Calculations on Al₃WTi₂ (Cmmm, #65) with MS2 yield a density of states within about 0.2 eV of the Fermi level of 0.663 states/eV per atom.
Calculations on PdHf₈ (I4/mmm, #139) with SG4 yield a density of states within about 0.2 eV of the Fermi level of 1.170 states/eV per atom.